DFT results

interstitial boron at the coincidence boundary between B20-type CoSi(001) and the N-terminated TiN(111) surface, 1.15 nm² of interface per solute atom, surface cell ratio 6:15, relative rotation 0°, residual TiN strain 1.5% / -2.4% | RPBE (remark: not checked against measurements; an idealized interface, with no sites tried inside the TiN; the host has moments that may be an artifact; the interface was relaxed in a higher electronic state) | segregation energy from an interstitial site in bulk CoSi (negative if bound) (most stable site) -3.31 eV